{"formula": "As3In4P", "sg": "Amm2", "xc": "LDA", "cell volume per atom [Å³ per atom]": 26.5}
{"formula": "Fe2CoNi", "sg": "P4/mmm", "xc": "PET-OMat-S (machine-learned potential)", "cell volume per atom [Å³ per atom]": 11.4}
{"formula": "LiNiO2", "sg": "C2/m", "case": "+1.5% biaxial strain in the (100) plane", "xc": "PBE", "density of states within about 0.2 eV of the Fermi energy [states/eV per atom]": 0.297, "⟨vF⟩ [10⁵ m/s]": 1.471, "near-EF spin polarization [%]": 99.72, "highest spin moment of any atom [μ_B]": 0.726}
{"formula": "HfZrTiSiO8", "sg": "P2", "case": "+2% biaxial strain in the (100) plane", "xc": "PBEsol", "calculated VBM–CBM gap [eV]": 2.63}
{"formula": "AsB7N6", "sg": "I-4m2", "xc": "SevenNet-l3i5 (machine-learned potential)", "remark": "doubtful: it relaxed to a cell whose proportions differ from the given one's by over 8%", "lowest optical phonon frequency at Γ (imaginary shown as negative) [cm⁻¹]": 120.2}
{"formula": "tin carbide (SnC)", "sg": "F-43m", "case": "at the lattice parameters of WC", "xc": "PBEsol", "remark": "without LO-TO splitting", "highest optical phonon frequency at Γ [cm⁻¹]": 751}
{"formula": "Al3As4In", "sg": "P-43m", "case": "uniaxial strain ∥ [110]: +1%", "xc": "MACE-MPA-0+D3(BJ) (machine-learned potential)", "energy relative to the unstrained structure [meV/atom]": 0.617, "σ (uniaxial, tension positive) [GPa]": 0.826}
{"formula": "GeHfN8Si4", "sg": "Pm", "case": "+1.2% (001) biaxial strain", "xc": "PBEsol", "calculated smallest direct gap [eV]": 2.930}